Simulation summary

According to r2SCAN+rVV10, Y4GaTe2S (space group P2/m) has a rigidity modulus of 41.4 GPa, a modulus of elasticity in tension of 104 GPa, a Poisson's ratio ν of 0.25, a density ρ of 5.64 g/cc, a K of 68.8 GPa and an elastic anisotropy (universal index) of 1.2.
According to r2SCAN meta-GGA, the Ta-V-Pd compound TaVPd (space group #129) has a dip position in the reflection spectrum of 410 nm and a reflectance at the dip minimum of 49 %.
According to r2SCAN+rVV10, ScCl5 (space group P2/m) has a ΔHf of -1.68 eV atom⁻¹.
At the r2SCAN+U level, Fe2CrTi3P6O24 (space group #1) shows a bulk/shear modulus ratio of 2.70, a longitudinal wave velocity of 7.98 km/s, a shear sound velocity of 3.98 km/s, an average speed of sound of 4.46 km/s, a ΘD of 577 K and a κ_min of 1.7 W/mK.
According to r2SCAN meta-GGA, V2WMn3 (space group P4/mmm) has a CIELAB lightness L* of 75, a CIELAB red-green coordinate a* of 1, a colour coordinate b* of 0.00 and a C* of 1.
At the r2SCAN+rVV10 shifted to the HSE06 gap level, CsNBr (space group #164) shows a direct optical absorption onset E_onset at 1 μm⁻¹ of 5.49 eV, a calculated absorption edge offset above Eg of 0.14 eV, a direct optical absorption onset E_onset at 10 μm⁻¹ of 5.53 eV, an α_direct at λ = 589 nm of 0.00 per μm and a photovoltaic efficiency limit of a 0.5 μm film from direct optical transitions of 0.0 %.
At the r2SCAN+rVV10 level, La4Sb2N2S (space group #12) shows an interband contribution to ε2 at 3 eV of 10 and an interband contribution to ε2 at 5 eV of 7.7.
According to r2SCAN meta-GGA, Ra2OsH6 (radium osmium hydride) (space group #225) has an electron DOS mass mde of 7.1 m0, a conduction band effective density of states Nc at 300 K of 4.8e+20 per cm³, an energy separation to the next conduction band of 0.68 eV, an effective hole mass of 4.1 m0, a mh* (DOS) of 8.0 m0 and a 300 K effective density of valence-band states NV of 5.7e+20 per cm³.